| crystal | space group | case | observed | method | remark | result |
|---|---|---|---|---|---|---|
| HfTa2Fe3 | P4/mmm | - | - | PET-OMat-S (machine-learned potential) | - | ΔH<sub>f</sub> -0.2 eV atom⁻¹ |
| R-phase TiNi | P-3 | +1% [0001] uniaxial strain | - | r2SCAN meta-GGA | - | ⟨ε<sub>⊥</sub>⟩ -0.378 % |
| Zr2TiS2Se4 | P3m1 | +2% biaxial strain in the (0001) plane | - | rVV10 | - | ΔE vs. the undeformed cell 7.027 meV per atom; mean in-plane stress (negative in compression) 2.349 GPa |
| Zn<sub>4</sub>NiY | F-43m | - | - | DFT (PBEsol) | - | density of states N(E) averaged over approximately E<sub>F</sub> ± 0.2 eV 0.658 states/eV per atom |
| Mn8Ge | I4/mmm | -1.6% biaxial strain in the (001) plane | - | r2SCAN meta-GGA | - | perpendicular strain ε<sub>⊥</sub> along the (001) normal 2.001 % |
| SnC<sub>2</sub>N<sub>2</sub>Te<sub>2</sub> | P-1 | - | - | r2SCAN+rVV10 | doubtful | CBM effective mass 1.04 m_e |
| ordered AgAlS<sub>1.5</sub>Te<sub>0.5</sub> | C2 | +0.8% [001] uniaxial strain | - | HSE06 hybrid DFT | - | CBM effective mass 0.22 m_e |
| ZnCaSiGeN<sub>4</sub> | I-4 | +2% equibiaxial strain in (001) | - | r2SCAN50 | - | computed energy band gap 6.4 eV |
| Al<sub>2</sub>Fe<sub>2</sub>Y | I4/mmm | ISPIN = 1 | - | r2SCAN-L | - | density of states N(E) averaged over approximately E<sub>F</sub> ± 0.4 eV 1.143 states/eV per atom |
| Pd<sub>2</sub>Au<sub>5</sub>W | Fmmm | - | - | EAM (force field) | - | bulk modulus 167 GPa |
| Ir<sub>4</sub>NbMg<sub>3</sub> | I4<sub>1</sub>/amd | - | - | PET-OMat-S (machine-learned potential) | - | ΔH<sub>f</sub> -0.5 eV atom⁻¹ |
| AsS<sub>3</sub>F | Pc | - | - | rev-vdW-DF2 | doubtful: it relaxed to a cell whose proportions differ from the given one's by over 8% | mean atomic volume 23 A^3/atom |
| Al<sub>2</sub>Fe<sub>3</sub>Mn | Cmmm | - | - | DFT (PBEsol) | - | mean atomic volume 11 A^3/atom |
| RhAgCu2 | Pmm2 | - | - | r2SCAN meta-GGA | - | unit-cell edge length a 2.681 Å; lattice constant b 8.732 Å; lattice constant c 4.640 Å; density 10.33 g/cm3; avg. NN distance r<sub>NN</sub> 2.588 Å |
| Al<sub>2</sub>STe<sub>2</sub> | Imm2 | - | - | DFT (PBEsol) | - | ΔH<sub>f</sub> -0.6 eV atom⁻¹ |
| AgRhP<sub>2</sub>O<sub>8</sub> | C2/m | - | - | MS-PBEl | - | density of states N(E) averaged over approximately E<sub>F</sub> ± 0.4 eV 0.427 states/eV per atom; spin polarisation of the electronic states near the Fermi level -17.01 %; largest single-site spin moment (m<sub>max</sub>) 0.366 μB |
| CdCu<sub>2</sub>GeS<sub>2</sub>Te<sub>2</sub> | C2 | - | - | PET-OMat-S (machine-learned potential) | - | energy difference ΔE with respect to the Fmm2 ordered configuration 14.02 meV per atom |
| C<sub>10</sub>F<sub>8</sub>N<sub>2</sub> | P2<sub>1</sub>/c | - | - | HSE06+D3(BJ) | - | computed lowest direct bandgap 4.002 eV |
| zinc oxide | P3m1 | -2.4% [11-20] uniaxial strain | unstrained ZnO (P63mc): density 5.66 g/cm³ (300 K) | r2SCAN meta-GGA | - | unit-cell edge length a 3.242 Å; lattice constant c 13.21 Å; density 5.729 g/cm3; avg. NN distance r<sub>NN</sub> 1.971 Å; d<sub>min</sub>(O–first shell) 1.970 Å; longest O bond length in the first coordination shell 1.974 Å |
| Re<sub>4</sub>Ta<sub>3</sub>Si | Pmmm | - | - | PET-OMat-S (machine-learned potential) | - | ΔH<sub>f</sub> -0.3 eV atom⁻¹ |
| BiInHf<sub>4</sub> | Cmmm | - | - | r2SCAN meta-GGA | - | mean atomic volume 22 A^3/atom |
| ZnSn<sub>2</sub>O<sub>2</sub>Cl<sub>2</sub> | C2/m | - | - | DFT (PBEsol) | - | mean atomic volume 19 A^3/atom |
| InNiY | Pnma | - | - | PET-OMat-S (machine-learned potential) | - | G<sub>Hill</sub> 28.85 GPa; isotropic Young's modulus in the Voigt–Reuss–Hill (VRH) scheme 77.79 GPa; total-energy difference E − E_P-62m 17.21 meV per atom; Poisson's ratio (Voigt–Reuss–Hill average) 0.348; polycrystalline longitudinal sound velocity 4.164 km/s; v<sub>t</sub> (polycrystal) 2.009 km/s |
| AlCsS<sub>2</sub> | R-3m | - | - | HSE06 hybrid DFT | - | density 4.040 g/cm3; avg. NN distance r<sub>NN</sub> 2.707 Å; unit-cell edge length a 3.681 Å; lattice constant c 23.54 Å; average Al-site bond length (6 nearest neighbors) 2.477 Å |
| RhFeMnGe | F-43m | -2.4% equibiaxial strain in (111) | - | HISS | doubtful: the cells may be in different spin or electronic states, so their differences needn't come from the stated change | net magnetization 1.6 μ_B/atom |
| Heusler Ni2MnSb | Fm-3m | - | - | DFT (PBEsol) | - | density of states N(E) averaged over approximately E<sub>F</sub> ± 0.4 eV 0.571 states/eV per atom; spin polarisation of the electronic states near the Fermi level -10.32 %; largest single-site spin moment (m<sub>max</sub>) 3.448 μB |
| carbon ditelluride | Cmce | - | - | r2SCAN+rVV10 | - | density 4.431 g/cm3; avg. NN distance r<sub>NN</sub> 1.909 Å; unit-cell edge length a 6.950 Å; lattice constant b 6.299 Å; lattice constant c 9.150 Å; minimum distance from Te to any other atom 1.909 Å |
| WCu<sub>2</sub>S<sub>5</sub> | C2/m | - | - | DFT (PBEsol) | - | mean atomic volume 21 A^3/atom |
| C<sub>10</sub>H<sub>10</sub>Br<sub>2</sub>N<sub>2</sub>Pd | C2/m | - | - | DFT-LDA | - | computed energy band gap 1.9 eV |
| NiK<sub>2</sub>H<sub>4</sub> | I4/mmm | sheared by +2.25% between the [001] and [100] axes | - | PET-MAD-S 1.6 (machine-learned potential) | - | ΔE vs. the undeformed cell 0.182 meV per atom; shear stress σ<sub>s</sub> 0.173 GPa |
| Mg2Zn2S3Te | R3m | - | - | r2SCAN meta-GGA | - | computed energy band gap 0.8 eV |
| CaBaP | P4/nmm | - | - | PBEsol+D3(BJ) | - | ΔH<sub>f</sub> -0.9 eV atom⁻¹ |